{"formula": "GeHg2Te4", "sg": "I-4", "case": "(100) plane strained biaxially by -3%", "xc": "DFT-r2SCAN", "energy relative to the unstrained cell [meV/atom]": 7.719, "mean in-plane stress, positive in tension [GPa]": -1.255}
{"formula": "hexagonal close-packed V", "xc": "EAM (force field)", "remark": "doubtful: it relaxed to a cell whose proportions differ from the given one's by over 8%", "energy relative to the bcc structure [meV/atom]": 157.6}
{"formula": "CCr2La2Si2", "sg": "I4/mmm", "case": "pressurized to 4 GPa", "xc": "DFT (LDA)", "calculated band gap [eV]": 0.00}
{"formula": "Ir2MgSc4", "sg": "R-3m", "xc": "MS2", "density of states within about 0.2 eV of the Fermi level [states/eV per atom]": 0.849}
{"formula": "CaPtRuSi2", "sg": "I-4m2", "xc": "DFT (LDA)", "calculated band gap [eV]": 0.00}
{"formula": "GeNi9Sb2", "sg": "P4/mmm", "case": "uniaxially strained by -3% along [001]", "xc": "DFT-r2SCAN", "density of states within about 0.4 eV of the Fermi level [states/eV per atom]": 0.673, "energy relative to the unstrained cell [meV/atom]": 5.952, "uniaxial stress, positive in tension [GPa]": -5.010}
{"formula": "La2O5Si", "sg": "C2/c", "case": "+3% biaxial strain in (001), no Poisson relaxation", "xc": "r²SCAN+SOC", "remark": "doubtful", "hole mass (harmonic mean over directions) [m_e]": 2.556}
{"formula": "MgTe", "sg": "F-43m", "case": "-3% uniaxial strain along [111]", "xc": "DFT-PBEsol", "median energy of the optical transitions [eV]": 4.870, "energy relative to the unstrained cell [meV/atom]": 4.085, "uniaxial stress, positive in tension [GPa]": -1.234}
{"formula": "PtN2", "sg": "Pa-3", "case": "-0.8% biaxial strain in the (001) plane", "xc": "HISS", "remark": "doubtful", "hole mass (harmonic mean over directions) [m_e]": 0.302}
{"formula": "Fe2WCSn", "sg": "P4/mmm", "xc": "DFT-PBEsol", "remark": "without LO-TO splitting", "top optical phonon [cm⁻¹]": 689}
{"formula": "O8SnSr4W", "sg": "P4/mmm", "case": "uniaxially strained by +4.5% along [100]", "xc": "MACE-MPA-0 (machine-learned potential)", "volume [Å³ per atom]": 15.4}
{"formula": "CdPbSe2", "sg": "P3m1", "case": "pressurized to 4 GPa", "xc": "DFT (LDA)", "remark": "doubtful", "mean electron mass [electron masses]": 0.21}
{"formula": "CdNi2Pd", "sg": "P4/mmm", "xc": "DFT-r2SCAN", "density of states within about 0.2 eV of the Fermi level [states/eV per atom]": 0.727, "mean Fermi velocity [10⁵ m/s]": 3.741, "spin polarisation near the Fermi level [%]": -62.56, "shear modulus (Hill average) [GPa]": 55.63, "Young's modulus (Hill average) [GPa]": 149.3, "elastic constant C11 [GPa]": 207.6}
{"formula": "C4HfTaV2", "sg": "C2/m", "case": "uniaxially strained by +4.5% along [100]", "xc": "PET-MAD-S 1.6 (machine-learned potential)", "volume [Å³ per atom]": 10.5}
{"formula": "GaGeMn6", "sg": "P-6m2", "xc": "DFT-HSE06", "energy of formation [eV per atom]": -0.01}
{"formula": "B2Ga2Ru3", "sg": "Cmmm", "xc": "DFT-r2SCAN", "lattice constant a [Å]": 3.041, "lattice constant b [Å]": 17.85, "lattice constant c [Å]": 2.915, "density [g/cm³]": 9.744, "mean distance to the nearest neighbour [Å]": 2.253, "shortest distance from Ru to its first shell of neighbours [Å]": 2.268}
{"formula": "Zr2Al3", "sg": "Fdd2", "case": "-2% biaxial strain in the (001) plane", "xc": "rVV10", "calculated band gap [eV]": 0.00}
{"formula": "ordered Fe5Al0.5Ga2.5", "sg": "Immm", "xc": "DFT-r2SCAN", "remark": "doubtful: it relaxed to a cell whose proportions differ from the given one's by over 8%", "net moment [μB per atom]": 1.61}
{"formula": "TiNiAl4", "sg": "P2/c", "xc": "DFT-HSE06", "remark": "doubtful: it includes the strain energy of another functional's geometry", "energy relative to the F222 order [meV/atom]": -66.52}
{"formula": "CNiO3", "sg": "R-3c", "case": "uniaxially strained by -1% along [1-100]", "xc": "DFT-r2SCAN", "remark": "not the ground state", "net moment [μB per atom]": 0.40}
{"formula": "MgNb2O5", "sg": "Cmcm", "xc": "DFT-PBEsol", "energy of formation [eV per atom]": -2.61}
{"formula": "PdPt3Se8", "sg": "P2/m", "xc": "r²SCAN+D3(BJ)", "energy relative to the R-3m order [meV/atom]": -0.016}
{"formula": "Pd5SiTa", "sg": "P4/mmm", "xc": "LDA (VWN)", "density of states within about 0.2 eV of the Fermi level [states/eV per atom]": 0.741}
{"formula": "Al3In2N2Sb3", "sg": "Cm", "xc": "optB88-vdW", "remark": "doubtful: it includes the strain energy of another functional's geometry", "energy of formation [eV per atom]": -0.28}